According to r2SCAN on HSE06 geometries, an As_Si-Zn_Si pair in Si (silicon) (charge +1, spin 1, about C3v symmetry, nucleus: Si with 4 Si at 2.36 to 2.37 Å, 5.94 Å from the atom with the most spin, mean of 6 alike) (remark: the ground state is unsure; probably depends on the cell's size; the isotropic part lacks core polarization) has an isotropic hyperfine interaction with the ²⁹Si nucleus of -5.36 MHz and a ²⁹Si anisotropic hyperfine parameter b (with A∥ = a + 2b) of -2.06 MHz. According to r2SCAN on HSE06 geometries, a F_C-Oᵢ pair in 4H-silicon carbide (4H polytype, charge 0, spin 1/2, on the quasi-cubic site of C, about Cs symmetry, nucleus: Si with 4 C at 1.89 to 1.91 Å, 3.15 Å from the atom with the most spin) (remark: probably depends on the cell's size; the isotropic part lacks core polarization) has an isotropic hyperfine interaction with the ²⁹Si nucleus of -106 MHz and a ²⁹Si anisotropic hyperfine parameter b (with A∥ = a + 2b) of -0.74 MHz.